DFT results

With r2SCAN+rVV10, we obtain for the reaction HfCp(NMe2)3 → C11H22HfN3* + H* (by C-H scission; HfCp(NMe2)3 = (cyclopentadienyl)tris(dimethylamido)hafnium) at a full inhibitor layer of hexafluoroacetylacetone (enol) (bound by Hhfac → C5HO2F6* + ½ H2; 2.0 per nm²) on bare W(110) (1.48 nm² cell) a reacting C-H distance at the transition state of 1.60 angstrom, a reacting H-W distance at the transition state of 1.86 angstrom and a reacting C-W distance at the transition state of 2.50 angstrom. Calculations on the reaction Hf(OtBu)4 → C16H35HfO4* + H* (by C-H scission; Hf(OtBu)4 = tetrakis(tert-butoxo)hafnium) at a full inhibitor layer of ethanol (bound by EtOH → C2H5O* + ½ H2; 4.7 per nm²), less one molecule per cell, on bare copper(111) (cell footprint 1.48 nm²) with r2SCAN+rVV10 (remark: the inhibitors move aside, over an unknown barrier) yield a reacting C-H distance at the transition state of 1.82 angstrom, a reacting H-Cu distance at the transition state of 1.89 angstrom and a reacting C-Cu distance at the transition state of 2.14 angstrom. Calculations on the reaction Hf(MeCp)2Me(OMe) → C14H19HfO* + H* (by C-H scission; Hf(MeCp)2Me(OMe) = methoxo(methyl)bis(methylcyclopentadienyl)hafnium) at a full inhibitor layer of butanethiol (bound by BuSH → C4H9S* + ½ H2; 5.7 per nm²), less one molecule per cell, on bare Ru(0001) (1.57 nm² cell) with r2SCAN+rVV10 (remark: an unconfirmed saddle) yield a reacting C-H distance at the transition state of 1.66 angstrom, a reacting H-Ru distance at the transition state of 1.68 angstrom and a reacting C-Ru distance at the transition state of 2.42 angstrom. Calculations on the reaction MoO2(acac)2 → C10H13MoO6* + H* (by C-H scission; MoO2(acac)2 = bis(acetylacetonato)dioxomolybdenum) at a full inhibitor layer of aniline (bound by aniline → C6H6N* + ½ H2; 2.6 per nm²), less one molecule per cell, on bare molybdenum(110) (cell footprint 1.54 nm²) with r2SCAN+rVV10 yield a reacting C-H distance at the transition state of 1.61 angstrom, a reacting H-Mo distance at the transition state of 1.83 angstrom and a reacting C-Mo distance at the transition state of 2.42 angstrom.